compound  case  theory  remark  result
ruthenium at the [1-10] tilt Σ3 (111) symmetric coincidence-site-lattice grain boundary in BCC Mo  one solute atom per 0.69 nm²  RPBE  only its sign in r2SCAN was checked against measurements  Rice-Wang change in the work of separation per solute atom (negative if embrittling) (solute at its most stable site on either fracture surface) 0.24 eV
Rh (fcc) sigma-3 (111)[1-10] symmetric tilt grain boundary containing B  one solute atom per 0.75 nm²  RPBE  only its sign in r2SCAN was checked against measurements  Rice-Wang change in the work of separation per solute atom (negative if embrittling) (solute at its most stable site on either fracture surface) -0.26 eV
Cu (fcc) sigma-3 (111)[1-10] symmetric tilt grain boundary containing Zn  one solute atom per 0.66 nm²  PBEsol  only its sign in r2SCAN was checked against measurements  Rice-Wang change in the work of separation per solute atom (negative if embrittling) (solute at its most stable site on either fracture surface) -0.25 eV
S substituting for Mo at the coincidence interface of tetragonal MoSi2(110) with bcc Ta(110)  one solute atom per 1.06 nm², matched at 3:7 surface cells, rotated by 24.7°, Ta strained by 1.4% and -3.1%  PBEsol  the same calculation in r2SCAN missed its lab check; an idealized interface, with no sites tried inside the Ta; the conductor would break within itself first  Rice-Wang change in the work of separation per solute atom (negative if embrittling) (solute on the MoSi2 fracture surface) -3.16 eV
zinc substituted for aluminum at the (101)[010] symmetrical tilt grain boundary in theta-CuAl2  one solute atom per 0.92 nm²  RPBE  not checked against measurements; a lower structure of the clean boundary exists  Rice-Wang change in the work of separation per solute atom (negative if embrittling) (solute at its most stable site on either fracture surface) -0.07 eV
Ru substituting for Al at the Σ5 (310)[001] symmetric tilt grain boundary in CsCl-type NiAl  one solute atom per 0.78 nm²  r²SCAN  not checked against measurements; the host has moments that may be an artifact  Rice-Wang change in the work of separation per solute atom (negative if embrittling) (solute left where the cleavage finds it) 0.59 eV; change in the work of separation per area (solute left where the cleavage finds it) 0.12 J/m²; free-surface segregation energy from a substitutional site in bulk NiAl (negative if bound) (solute left where the cleavage finds it) -0.06 eV
Mg impurity at the coincidence-matched Cu(111)/Ta(110) (bcc) heterointerface  one solute atom per 0.78 nm², matched at 14:10 surface cells, rotated by 10.2°, Ta strained by 3.1% and -2.7%  PBEsol  the same calculation in r2SCAN missed its lab check; an idealized interface, with no sites tried inside the Ta; the conductor would break within itself first  Rice-Wang change in the work of separation per solute atom (negative if embrittling) (solute on the Ta fracture surface) -0.15 eV
interstitial hydrogen at the commensurate Ru(0001)/NiAl(110) interface  one solute atom per 0.93 nm², matched at 8:15 surface cells, rotated by 30°, Ru strained by -0.2% and -2.2%  RPBE  the same calculation in r2SCAN missed its lab check; an idealized interface, with no sites tried inside the Ru; the conductor would break within itself first  Rice-Wang change in the work of separation per solute atom (negative if embrittling) (solute on the NiAl fracture surface) -0.45 eV
F at the coincidence-site interface joining Mo(110) to TiN(001)  one solute atom per 0.84 nm², matched at 12:10 surface cells, rotated by 26.2°, TiN strained by -1.9% and -4.1%  PBEsol  the same calculation in r2SCAN missed its lab check; an idealized interface, with no sites tried inside the TiN; the fracture surfaces are metastable  Rice-Wang change in the work of separation per solute atom (negative if embrittling) (solute on the Mo fracture surface) -2.63 eV
interstitially dissolved H at the [1-10] symmetric tilt Σ3 (111) grain boundary in CsCl-type RhAl  one solute atom per 0.61 nm²  PBEsol  not checked against measurements; the fracture surfaces are metastable  Rice-Wang change in the work of separation per solute atom (negative if embrittling) (solute at its most stable site on either fracture surface) -1.07 eV
Cu-doped (10-11)[1-210] symmetric tilt GB in hcp Ru  one solute atom per 0.66 nm²  PBEsol  only its sign in r2SCAN was checked against measurements  Rice-Wang change in the work of separation per solute atom (negative if embrittling) (solute at its most stable site on either fracture surface) -0.62 eV
C substituting for Si at the coincidence interface of tetragonal MoSi2(110) with β-Si3N4(0001)  one solute atom per 0.53 nm², matched at 3:1 surface cells, rotated by 29.9°, Si3N4 strained by 3.1% and 2.8%  PBEsol  the same calculation in r2SCAN missed its lab check; an idealized interface, with no sites tried inside the Si3N4; the fracture surfaces are metastable  Rice-Wang change in the work of separation per solute atom (negative if embrittling) (solute on the MoSi2 fracture surface) 0.49 eV